Computed values

H-covered Si(111) at 7.8 H atoms/nm², starting from the clean (2×2) reconstruction with adatoms and rest atoms, removal of one surface atom as SiH2(g), 1.53 nm² surface cell
functional: RPBE//r²SCAN+rVV10
remark: not checked against measurements; a rebuilt layer, which a real surface needn't reach; an upper bound
energy of removal at the most favourable site found, using surface ligands where any are needed: 4.04 eV